Calculated properties

Q: What does TASK give for Mg on In's site with added H near the interface of amorphous HfO2 on amorphous In2O3 (3.0 Å into the amorphous In2O3 from interface 1) (remark: one site in one model; shallow levels aren't counted; its depth differs with its charge)?
A: The stable charge state q at E_F = E_V (amorphous In2O3) is 2 e and the equilibrium charge state at E_F = E_C in a-In2O3 is 0.00 e.